Calculated properties

HSE06 on r2SCAN geometries run on InGaZnO4 in the amorphous state, In atom (bonded to 5 O at 2.07 to 2.27 Å), quenched sample no. 6, free of defects (remark: such values missed their lab check, which had only other elements; a learned potential made the glass) finished: C_Q (e²qQ/h) of ¹¹⁵In = -235 MHz
r2SCAN with semicore states run on amorphous In-Ga-Zn oxide (In:Ga:Zn = 5:1:6), In atom (bonded to 5 O at 2.10 to 2.24 Å), defect-free, quenched sample 1 (remark: such values missed their lab check, which had only other elements; a learned potential made the glass) finished: C_Q (e²qQ/h) of ¹¹⁵In = 350 MHz